DFT results

rev-vdW-DF2 gives adsorbed CO on Si-terminated NiSi2(111) carrying 15.6 pre-adsorbed Ni per nm² (surface cell area 1.15 nm²) a shortest adsorbate-to-substrate C–Ni bond distance of 1.77 Å and an intramolecular C–O bond length of the adsorbed species of 1.15 Å.